## rhombohedral ScBiAl2O6 (R3, No. 146), +3% (0001) biaxial strain
SevenNet-l3i5 (machine-learned potential) results
E_strain: 23.17 meV/atom
average in-plane normal stress (+ tensile, − compressive): 11.15 GPa